DFT results

cluster of 5 Co atoms on TiN(111) where the next N layer is replaced in full by O, lowest form found, unreacted with the surface
functional: r²SCAN+rVV10
remark: this method missed its lab check; an idealized termination; the reference is hcp Co, though this method puts fcc lower
formation energy per metal atom (reference: bulk metal): 1.84 eV

Ir 5-atom cluster on α-cristobalite SiO₂(101) with 4.9 F per square nanometre, lowest form found, unreacted with the surface
functional: r²SCAN+rVV10
remark: this method missed its lab check
formation energy per metal atom (reference: bulk metal): 3.67 eV
E_bind per atom, free-atom reference (positive = stable): 3.91 eV